Q: What does LDA on r²SCAN+rVV10 geometries give for nitrogen substituted on the oxygen site at the 180° domain wall on (110) in ferroelectric Pca2_1 HfO2 (with the tetragonal pattern reversed and the polar layers in register, charge -1, defect at (0.25, 0.75, 0.25) of the non-polar parent's cell, 3-fold O site, one defect per 73 Å² of wall, wall moving with oxygen crossing the cation plane) (remark: not checked against measurements; depends on the cell's width; uncorrected for its images' field, which can attract the wall)?
A: The barrier to the wall stepping through the defect in the more favorable direction is 0.242 eV, the barrier to the wall stepping through the defect in the less favorable direction is 0.304 eV, the maximum cumulative energy rise as the domain wall passes the defect, easier direction is 0.332 eV and the overall energy barrier for the domain wall to pass the defect, harder direction is 0.332 eV.

Task: estimate the r²SCAN+rVV10 result for silicon substituted on the hafnium site at the 180° domain wall on (010) in ferroelectric Pca2_1 Hf0.5Zr0.5O2 (X_2^- mode changes sign across the DW, polar layers unshifted (locally Pbca), [001] layered cation ordering, q = 0, site (0, 0, 0) in the nonpolar reference cell, 1 defect/53 Å² of DW, DW motion by O shifts across the cation plane) (remark: not checked against measurements).
Answer: barrier to the wall stepping through the defect in the more favorable direction 0.388 eV, barrier to the wall stepping through the defect in the less favorable direction 0.817 eV, maximum cumulative energy rise as the domain wall passes the defect, easier direction 1.145 eV, overall energy barrier for the domain wall to pass the defect, harder direction 1.157 eV and barrier to domain-wall motion in the defect-free reference, same wall area 0.743 eV

Task: estimate the HSE06 on r²SCAN+rVV10 geometries result for fluorine substituted on the oxygen site at the 180° domain wall on (010) in ferroelectric Pca2_1 Hf0.5Zr0.5O2 (wall propagation by O passage through the cation plane, tetragonal mode flipped with zero polar-layer shift (local Pbca stacking), (001)-layered cations, defect charge +1, 3-fold O site at (0.25, 0.75, 0.25) of the nonpolar prototype cell, areal defect density 1/(53 Å²)) (remark: not checked against measurements; uncorrected for its images' field, which can attract the wall).
Answer: barrier to the wall stepping through the defect in the more favorable direction 0.877 eV, barrier to the wall stepping through the defect in the less favorable direction 0.953 eV, maximum cumulative energy rise as the domain wall passes the defect, easier direction 0.966 eV and overall energy barrier for the domain wall to pass the defect, harder direction 0.968 eV

Q: What does HSE06 on r²SCAN+rVV10 geometries give for lanthanum substituted on the hafnium site at the 180° domain wall on (010) in ferroelectric Pca2_1 HfO2 (with the tetragonal pattern kept and the polar layers in register, at -1% biaxial strain across the polar axis, charge -1, defect at (0, 0, 0) of the non-polar parent's cell, one defect per 53 Å² of wall, wall moving with oxygen staying in its cation tetrahedron) (remark: not checked against measurements; the wall slides freely from some places; no true barrier, as the top lies below an end in this method; uncorrected for its images' field, which can attract the wall)?
A: The barrier to the wall stepping through the defect in the more favorable direction is -0.005 eV and the barrier to the wall stepping through the defect in the less favorable direction is 0.481 eV.

Task: estimate the LDA on r²SCAN+rVV10 geometries result for F in place of O at the 180° domain wall on (010) in polar orthorhombic (Pca21) HfO2 (with the tetragonal pattern reversed and the polar layers in register, which is locally Pbca, charge +1, defect at (0.25, 0.25, 0.25) of the non-polar parent's cell, 4-fold O site, one defect per 53 Å² of wall, wall moving with oxygen crossing the cation plane) (remark: not checked against measurements; uncorrected for its images' field, which can attract the wall).
Answer: barrier to the wall stepping through the defect in the more favorable direction 0.930 eV, barrier to the wall stepping through the defect in the less favorable direction 0.949 eV, maximum cumulative energy rise as the domain wall passes the defect, easier direction 0.963 eV and overall energy barrier for the domain wall to pass the defect, harder direction 0.963 eV

Q: What does HSE06 on r²SCAN+rVV10 geometries give for Lu dopant on the Al sublattice at the (10-10)-plane 180° domain wall in wurtzite AlN (zigzag IDB* wall, defect charge q = 0, A_wall = 93 Å² per defect, flat-wall switching path) (remark: not checked against measurements)?
A: The barrier to the wall stepping through the defect in the more favorable direction is 3.183 eV, the barrier to the wall stepping through the defect in the less favorable direction is 3.296 eV, the maximum cumulative energy rise as the domain wall passes the defect, easier direction is 3.252 eV, the overall energy barrier for the domain wall to pass the defect, harder direction is 3.296 eV and the barrier to domain-wall motion in the defect-free reference, same wall area is 3.071 eV.

Q: What does r²SCAN+rVV10 give for Zr in place of Hf at the 180° domain wall on (010) in polar orthorhombic (Pca21) Hf0.5Zr0.5O2 (with the tetragonal pattern kept and the polar layers in register, cations ordered in planes that alternate along c, charge 0, defect at (0, 0, 0) of the non-polar parent's cell, one defect per 53 Å² of wall, wall moving with oxygen staying in its cation tetrahedron) (remark: not checked against measurements)?
A: The barrier to the wall stepping through the defect in the more favorable direction is 0.098 eV, the barrier to the wall stepping through the defect in the less favorable direction is 0.129 eV, the maximum cumulative energy rise as the domain wall passes the defect, easier direction is 0.164 eV, the overall energy barrier for the domain wall to pass the defect, harder direction is 0.169 eV and the barrier to domain-wall motion in the defect-free reference, same wall area is 0.141 eV.

Task: estimate the HSE06 on r²SCAN+rVV10 geometries result for B in place of Al at the 180° domain wall on (10-10) in wurtzite AlN (the zigzag inversion boundary IDB*, at -2% biaxial strain across the polar axis, charge 0, one defect per 92 Å² of wall, wall moving held flat) (remark: not checked against measurements).
Answer: barrier to the wall stepping through the defect in the more favorable direction 3.407 eV, barrier to the wall stepping through the defect in the less favorable direction 3.520 eV, maximum cumulative energy rise as the domain wall passes the defect, easier direction 4.006 eV, overall energy barrier for the domain wall to pass the defect, harder direction 4.006 eV and barrier to domain-wall motion in the defect-free reference, same wall area 3.769 eV

Q: What does LDA on r²SCAN+rVV10 geometries give for Yb dopant on the Al sublattice at the (21-30)-plane 180° domain wall in wurtzite AlN (IDB* model, kink interval 2½ cells, step mechanism: kink motion, charge: 0, wall area per defect: 82 Å²) (remark: not checked against measurements)?
A: The barrier to the wall stepping through the defect in the more favorable direction is 0.767 eV, the barrier to the wall stepping through the defect in the less favorable direction is 0.792 eV, the maximum cumulative energy rise as the domain wall passes the defect, easier direction is 1.096 eV, the overall energy barrier for the domain wall to pass the defect, harder direction is 1.123 eV and the barrier to domain-wall motion in the defect-free reference, same wall area is 0.976 eV.

Q: What does r²SCAN on r²SCAN+rVV10 geometries give for Ga dopant on the Zn sublattice at the (11-20)-plane 180° domain wall in wurtzite ZnO (armchair inversion domain boundary, defect charge state +1, one defect per 116 Å² of wall area, wall kept planar as it moves) (remark: not checked against measurements; uncorrected for its images' field, which can attract the wall)?
A: The barrier to the wall stepping through the defect in the more favorable direction is 1.014 eV, the barrier to the wall stepping through the defect in the less favorable direction is 1.014 eV, the maximum cumulative energy rise as the domain wall passes the defect, easier direction is 1.033 eV and the overall energy barrier for the domain wall to pass the defect, harder direction is 1.033 eV.

Task: estimate the HSE06 on r²SCAN+rVV10 geometries result for Sc in place of Al at the 180° domain wall on (21-30) in wurtzite AlN (an IDB* with a kink every 2½ cells, whose step moves those kinks, at +2% biaxial strain across the polar axis, charge 0, one defect per 82 Å² of wall) (remark: not checked against measurements).
Answer: barrier to the wall stepping through the defect in the more favorable direction 0.657 eV, barrier to the wall stepping through the defect in the less favorable direction 0.665 eV, maximum cumulative energy rise as the domain wall passes the defect, easier direction 0.951 eV, overall energy barrier for the domain wall to pass the defect, harder direction 1.007 eV and barrier to domain-wall motion in the defect-free reference, same wall area 0.824 eV

Task: estimate the PBEsol on r²SCAN+rVV10 geometries result for nitrogen substituted on the oxygen site at the 180° domain wall on (010) in ferroelectric Pca2_1 ZrO2 (opposite tetragonal-mode signs in the two domains, no polar-layer offset (locally Pbca), q = -1, defect at nonpolar parent coordinates (0.25, 0.75, 0.25), 3-coordinate O site, 54 Å² of DW per defect, DW motion with O crossing the cation plane) (remark: not checked against measurements; uncorrected for its images' field, which can attract the wall).
Answer: barrier to the wall stepping through the defect in the more favorable direction 0.616 eV, barrier to the wall stepping through the defect in the less favorable direction 0.661 eV, maximum cumulative energy rise as the domain wall passes the defect, easier direction 0.700 eV and overall energy barrier for the domain wall to pass the defect, harder direction 0.715 eV

Task: estimate the r²SCAN on r²SCAN+rVV10 geometries result for an Sc_Ga–V_N pair at the 180° domain wall lying in the (21-30) plane of wurtzite GaN (IDB* wall with one kink per 2.5 unit cells, moving by kink propagation, q = +1, defect sites (0.333, 0.667, 0) and (0.333, 0.667, -0.5) in the non-polar parent cell, wall area per defect 87 Å²) (remark: not checked against measurements; uncorrected for its images' field, which can attract the wall).
Answer: barrier to the wall stepping through the defect in the more favorable direction 0.556 eV, barrier to the wall stepping through the defect in the less favorable direction 0.565 eV, maximum cumulative energy rise as the domain wall passes the defect, easier direction 1.552 eV and overall energy barrier for the domain wall to pass the defect, harder direction 1.588 eV

Task: estimate the LDA on r²SCAN+rVV10 geometries result for yttrium substituted on the hafnium site at the 180° domain wall on (100) in ferroelectric Pca2_1 Hf0.5Zr0.5O2 (with the tetragonal pattern reversed and the polar layers in register, cations ordered in planes that alternate along c, charge -1, defect at (0, 0, 0) of the non-polar parent's cell, one defect per 51 Å² of wall, wall moving with oxygen crossing the cation plane) (remark: not checked against measurements; uncorrected for its images' field, which can attract the wall).
Answer: barrier to the wall stepping through the defect in the more favorable direction 0.025 eV, barrier to the wall stepping through the defect in the less favorable direction 0.165 eV, maximum cumulative energy rise as the domain wall passes the defect, easier direction 0.276 eV and overall energy barrier for the domain wall to pass the defect, harder direction 0.284 eV

Task: estimate the PBEsol on r²SCAN+rVV10 geometries result for tantalum substituted on the hafnium site at the 180° domain wall on (010) in ferroelectric Pca2_1 Hf0.5Zr0.5O2 (tetragonal distortion pattern retained, polar layers in registry, cations ordered in alternating (001) planes, q = +1, defect at fractional coordinates (0, 0, 0) of the nonpolar parent, 53 Å² of wall per defect, wall migration without O atoms leaving their cation tetrahedra) (remark: not checked against measurements; uncorrected for its images' field, which can attract the wall).
Answer: barrier to the wall stepping through the defect in the more favorable direction 0.277 eV, barrier to the wall stepping through the defect in the less favorable direction 0.325 eV, maximum cumulative energy rise as the domain wall passes the defect, easier direction 0.312 eV and overall energy barrier for the domain wall to pass the defect, harder direction 0.325 eV

Task: estimate the HSE06 on r²SCAN+rVV10 geometries result for Hf dopant on the Al sublattice at the (21-30)-plane 180° domain wall in wurtzite AlN (IDB* model, kink interval 2½ cells, step mechanism: kink motion, charge: +1, wall area per defect: 123 Å²) (remark: not checked against measurements; uncorrected for its images' field, which can attract the wall).
Answer: barrier to the wall stepping through the defect in the more favorable direction 1.030 eV, barrier to the wall stepping through the defect in the less favorable direction 1.038 eV, maximum cumulative energy rise as the domain wall passes the defect, easier direction 1.552 eV and overall energy barrier for the domain wall to pass the defect, harder direction 1.552 eV

Q: What does r²SCAN on r²SCAN+rVV10 geometries give for Ta dopant on the Ga sublattice at the (21-30)-plane 180° domain wall in wurtzite GaN (IDB* model, kink interval 2½ cells, step mechanism: kink motion, charge: +2, wall area per defect: 87 Å²) (remark: not checked against measurements; uncorrected for its images' field, which can attract the wall)?
A: The barrier to the wall stepping through the defect in the more favorable direction is 0.707 eV, the barrier to the wall stepping through the defect in the less favorable direction is 0.711 eV, the maximum cumulative energy rise as the domain wall passes the defect, easier direction is 1.334 eV and the overall energy barrier for the domain wall to pass the defect, harder direction is 1.334 eV.

Task: estimate the LDA on r²SCAN+rVV10 geometries result for a vacancy of O at the 180° domain wall on (010) in polar orthorhombic (Pca21) ZrO2 (with the tetragonal pattern reversed and the polar layers in register, which is locally Pbca, charge +2, defect at (0.25, 0.75, 0.25) of the non-polar parent's cell, 3-fold O site, one defect per 54 Å² of wall, wall moving with oxygen crossing the cation plane) (remark: not checked against measurements; uncorrected for its images' field, which can attract the wall).
Answer: barrier to the wall stepping through the defect in the more favorable direction 0.892 eV, barrier to the wall stepping through the defect in the less favorable direction 1.002 eV, maximum cumulative energy rise as the domain wall passes the defect, easier direction 1.071 eV and overall energy barrier for the domain wall to pass the defect, harder direction 1.072 eV

Task: estimate the HSE06 on r²SCAN+rVV10 geometries result for F in place of O at the 180° domain wall on (11-20) in R3c LiNbO3 (the Y wall, charge +1, defect at (0.25, 0.625, 0.875) of the non-polar parent's rhombohedral cell, one defect per 82 Å² of wall) (remark: not checked against measurements; uncorrected for its images' field, which can attract the wall).
Answer: barrier to the wall stepping through the defect in the more favorable direction 0.070 eV, barrier to the wall stepping through the defect in the less favorable direction 0.194 eV, maximum cumulative energy rise as the domain wall passes the defect, easier direction 0.266 eV and overall energy barrier for the domain wall to pass the defect, harder direction 0.283 eV

Task: estimate the r²SCAN on r²SCAN+rVV10 geometries result for a proton bonded to O at the 180° domain wall on (100) in polar orthorhombic (Pca2₁) HfO2 (tetragonal mode preserved across the wall, polar layers in registry, charge state +1, defect at (0.25, 0.75, 0.25) in the nonpolar parent cell, 3-fold coordinated O site, one defect per 51 Å² of wall, wall motion with O remaining inside its cation tetrahedron) (remark: not checked against measurements; the fixed cell favours places midway through a step; depends on the cell's width; a lower path may be missing; uncorrected for its images' field, which can attract the wall).
Answer: barrier to the wall stepping through the defect in the more favorable direction 0.610 eV, barrier to the wall stepping through the defect in the less favorable direction 0.691 eV, maximum cumulative energy rise as the domain wall passes the defect, easier direction 0.707 eV and overall energy barrier for the domain wall to pass the defect, harder direction 0.715 eV

Task: estimate the PBEsol on r²SCAN+rVV10 geometries result for yttrium substituted on the zirconium site at the 180° domain wall on (010) in ferroelectric Pca2_1 ZrO2 (defect at (0, 0, 0) of the nonpolar prototype cell, charge state -1, one per 54 Å² of a wall that preserves the tetragonal pattern and polar-layer registry and moves with each O staying in its cation tetrahedron) (remark: not checked against measurements; uncorrected for its images' field, which can attract the wall).
Answer: barrier to the wall stepping through the defect in the more favorable direction 0.092 eV, barrier to the wall stepping through the defect in the less favorable direction 0.233 eV, maximum cumulative energy rise as the domain wall passes the defect, easier direction 0.269 eV and overall energy barrier for the domain wall to pass the defect, harder direction 0.309 eV

Q: What does r²SCAN+rVV10 give for S dopant on the N sublattice at the (11-20)-plane 180° domain wall in wurtzite AlN (armchair inversion domain boundary, defect charge state +1, one defect per 107 Å² of wall area, wall kept planar as it moves) (remark: not checked against measurements; uncorrected for its images' field, which can attract the wall)?
A: The barrier to the wall stepping through the defect in the more favorable direction is 2.015 eV, the barrier to the wall stepping through the defect in the less favorable direction is 2.015 eV, the maximum cumulative energy rise as the domain wall passes the defect, easier direction is 2.338 eV and the overall energy barrier for the domain wall to pass the defect, harder direction is 2.338 eV.

Task: estimate the r²SCAN on r²SCAN+rVV10 geometries result for O dopant on the N sublattice at the (21-30)-plane 180° domain wall in wurtzite GaN (IDB* model, kink interval 2½ cells, step mechanism: kink motion, charge: +1, wall area per defect: 87 Å²) (remark: not checked against measurements; uncorrected for its images' field, which can attract the wall).
Answer: barrier to the wall stepping through the defect in the more favorable direction 0.967 eV, barrier to the wall stepping through the defect in the less favorable direction 0.969 eV, maximum cumulative energy rise as the domain wall passes the defect, easier direction 1.330 eV and overall energy barrier for the domain wall to pass the defect, harder direction 1.363 eV

Q: What does r²SCAN on r²SCAN+rVV10 geometries give for H dopant on the N sublattice at the (10-10)-plane 180° domain wall in wurtzite AlN (zigzag IDB* wall, defect charge q = +2, A_wall = 93 Å² per defect, flat-wall switching path) (remark: not checked against measurements; uncorrected for its images' field, which can attract the wall)?
A: The barrier to the wall stepping through the defect in the more favorable direction is 2.528 eV, the barrier to the wall stepping through the defect in the less favorable direction is 3.314 eV, the maximum cumulative energy rise as the domain wall passes the defect, easier direction is 3.669 eV and the overall energy barrier for the domain wall to pass the defect, harder direction is 3.743 eV.